DFT results

low-density a-InGaZnO4 (ρ = 5.53 g/cm³), Ga atom (bonded to 4 O; 3.30 Å from the defect) at an O vacancy (charge +2; the missing O was bonded to 2 In, 1 Ga and 1 Zn; nearest metals Zn at 2.2 Å, In at 2.5 Å, In at 2.6 Å, Ga at 3.0 Å and Ga at 3.3 Å)
functional: r²SCAN
remark: such values missed their lab check; a learned potential made the glass; includes a lasting rearrangement of the glass
quadrupole interaction constant C_Q of the ⁷¹Ga nucleus: -29.6 MHz
EFG asymmetry parameter η: 0.63

amorphous Ga2O3, Ga atom (bonded to 5 O; 3.44 Å from the defect) at interstitial H (charge +1; as a hydroxyl; nearest metals Ga at 2.5 Å, Ga at 2.6 Å, Ga at 2.6 Å, Ga at 3.2 Å and Ga at 3.3 Å)
functional: HSE06 on r2SCAN geometries
remark: such values missed their lab check; a learned potential made the glass
quadrupole interaction constant C_Q of the ⁷¹Ga nucleus: -21.3 MHz